First-principles data

CuGeF6 (space group P3) by SevenNet-0 (machine-learned potential) → speed of sound (shear waves, polycrystal) 1.943 km/s, Debye temperature ΘD from the average sound velocity 275.1 K
CaLaIrZn (space group Amm2) by PBEsol → speed of sound (shear waves, polycrystal) 1.863 km/s, Debye temperature ΘD from the average sound velocity 216.2 K